Simulation summary

r2SCAN-D4//ωB97X-D3(BJ) run on gaseous N(OH), name: hydroxonitrogen (remark: not checked against measurements; more diffuse functions might bind the anion more; the ion is at best metastable) finished: adiabatic electron affinity Eea = -0.27 eV, anion vertical detachment energy = -0.10 eV
r2SCAN-D4//ωB97X-D3(BJ) run on gaseous RuF(OH), name: fluoro(hydroxo)ruthenium (remark: not checked against measurements; an electronic state is unsure) finished: adiabatic electron affinity Eea = 1.66 eV, anion vertical detachment energy = 1.77 eV
CCSD(T)//ωB97X-D3(BJ) run on gaseous SiH3(StBu), name: (tert-butanethiolato)silane (remark: not checked against measurements; the ion is at best metastable) finished: adiabatic electron affinity Eea = -0.60 eV, anion vertical detachment energy = 1.02 eV
ωB97M-V//ωB97X-D3(BJ) run on gaseous (CH3)2SiHOSiH(CH2)CH3 (remark: not checked against measurements) finished: adiabatic electron affinity Eea = 1.38 eV
CCSD(T)//ωB97X-D3(BJ) run on gaseous P(SiH3)3, name: tris(silyl)phosphine (remark: not checked against measurements; the ion is at best metastable) finished: adiabatic electron affinity Eea = -0.11 eV, anion vertical detachment energy = 1.44 eV
B2GP-PLYP-D3(BJ)//ωB97X-D3(BJ) run on gaseous SiEt2Cl, name: chlorodiethylsilicon finished: adiabatic electron affinity Eea = 1.52 eV
PBE0-D3(BJ)//ωB97X-D3(BJ) run on gaseous Zr(NHMe)(OMe)3, name: trimethoxo(methylamido)zirconium (remark: not checked against measurements; the ion is at best metastable) finished: adiabatic electron affinity Eea = -0.40 eV, anion vertical detachment energy = 0.61 eV
B2GP-PLYP-D3(BJ)//ωB97X-D3(BJ) run on gaseous CH2Cl2, name: dichloromethane (remark: not checked against measurements) finished: EA (adiabatic, anion made up of loosely associated fragments) = 0.64 eV, VDE (anion optimizes to a loose complex of fragments) = 3.94 eV
ωB97M-V//ωB97X-D3(BJ) run on gaseous GaMe2(nBu), name: butyldimethylgallium (remark: not checked against measurements; the ion is at best metastable) finished: adiabatic electron affinity Eea = -0.13 eV, anion vertical detachment energy = 0.65 eV
PBE0-D3(BJ)//ωB97X-D3(BJ) run on gaseous CrH, name: chromium monohydride (remark: not checked against measurements; a ground state's spin is unsure) finished: adiabatic electron affinity Eea = 0.37 eV, anion vertical detachment energy = 0.38 eV
r2SCAN-D4//ωB97X-D3(BJ) run on gaseous Ir(O2CH)2, name: bis(formato)iridium (remark: not checked against measurements; a ground state's spin is unsure) finished: adiabatic electron affinity Eea = 1.42 eV, anion vertical detachment energy = 1.57 eV
ωB97M-V//ωB97X-D3(BJ) run on gaseous HfH2Cl, name: chlorodihydridohafnium (remark: not checked against measurements; spin-contaminated) finished: adiabatic electron affinity Eea = 0.78 eV, anion vertical detachment energy = 1.12 eV